Calculated properties

Experimentally, unstrained Se (trigonal, P3121) has a hole mass of 1.4 m_e (density-of-states). We ran rev-vdW-DF2 on Se [C222₁, no. 20] (uniaxially strained by -3% along [010], zero transverse strain) and found that its hole mass (harmonic mean over directions) is 0.715 m_e, its energy relative to the unstrained cell is 2.404 meV/atom and its uniaxial stress, positive in tension is -0.848 GPa.
When D022-MgAl₃ [I4/mmm, no. 139] is calculated with PET-OMat-S (machine-learned potential), the bulk modulus is 62 GPa.
We ran DD-r2SCANH on Sr₃Ga₂O₆ [R-3c, no. 167] and found that its calculated band gap is 5.06 eV.
We ran HSE06 hybrid DFT on AgZnGaS₃ [Cm, no. 8] and found that its shortest distance from Zn to its first shell of neighbours is 2.306 Å and its longest distance from Zn to its first shell of neighbours is 2.407 Å.